First-principles data

At the OFR2 level, ScIr3Al2 (space group #123) shows an electronic density of states near the Fermi level (within about 0.2 eV) of 0.294 states/eV per atom.
According to BLYP, BaCaAu2Bi2 (space group #164) (in the BaCaAu2Sb2 lattice) has an electronic density of states near the Fermi level (within about 0.2 eV) of 0.117 states/eV per atom.
According to OFR2, YHfZr2 (space group #65) has an electronic density of states near the Fermi level (within about 0.2 eV) of 1.454 states/eV per atom and a mean Fermi speed of 3.801 10⁵ m/s.
According to SOGGA, Ga5N2Sb3 (space group #44) has an electronic density of states near the Fermi level (within about 0.2 eV) of 0.241 states/eV per atom.
According to r2SCAN, ThCr2Si2-type LaCo2Si2 (space group I4/mmm) has an electronic density of states near the Fermi level (within about 0.2 eV) of 0.603 states/eV per atom, a direction-averaged Drude plasma frequency of 4.009 eV, a ħω_p,ab of 3.197 eV, a ħω_p,c of 5.269 eV, an orientation-averaged ρλ product of 14.40 10⁻¹⁶ Ω m² and a (ρλ)_ab of 20.33 10⁻¹⁶ Ω m².
According to HISS, NbCdI4 (space group #12) has an electronic density of states near the Fermi level (within about 0.2 eV) of 0.243 states/eV per atom.
At the SCAN level, LiCo2Si (space group #225) (in the LiRh2Si lattice) shows an electronic density of states near the Fermi level (within about 0.2 eV) of 0.435 states/eV per atom, a mean Fermi speed of 5.071 10⁵ m/s and a maximum spin magnetic moment on a single atom of 0.000 μ_B.
According to WC, Hf2ZrAl6 (space group #191) has an electronic density of states near the Fermi level (within about 0.2 eV) of 0.460 states/eV per atom.
According to r2SCAN, MgY2Rh2 (space group Immm) (at 1.5 GPa) has an electronic density of states near the Fermi level (within about 0.2 eV) of 0.498 states/eV per atom.
At the MS0 level, ordered Sn0.5Ge0.5 (space group #187) (uniaxially strained by +1.5% along [0001]) shows an electronic density of states near the Fermi level (within about 0.2 eV) of 0.032 states/eV per atom.
At the optB88-vdW level, Mg3AgCu2 (space group P4/mmm) shows an electronic density of states near the Fermi level (within about 0.2 eV) of 0.304 states/eV per atom.
According to PBEsol, Hf3NbN3 (space group #160) has an electronic density of states near the Fermi level (within about 0.2 eV) of 0.447 states/eV per atom.